First-principles data

crystal, space group, system, method, remark, ionization potential [eV]
CaMgS2(001), "Cmcm, #63", 13.7 Å film, SG4, -, 4.97
tin disulfide (SnS2), -, two-dimensional crystal, r²SCAN, -, 7.12
InSb5Se4Te5, "Cm, #8", "two-dimensional crystal, 2 layers", DFT-LDA, doubtful, 4.83
ordered Cd0.6Zn0.4S0.2Se0.8(11-20), "R3m, #160", 4.1 Å film, GGA-PBEsol, -, 5.81
SrScCuTe3(110), "Cmcm, #63", 8.0 Å film, GGA-PBEsol, -, 4.48
RbSnCl3, Amm2, "(010) surface, 7.6 Å film", PBEsol+D3, "doubtful: the cells may differ in a second way, such as a distortion that only some of them made, so their differences needn't come from the stated change", 5.70
strontium peroxide (SrO2), "Cmcm, #63", "(100) slab, 5.2 Å film", EV93, -, 3.42
In2SnSe(110), "I-42d, #122", 6.7 Å film, DFT-LDA, -, 4.59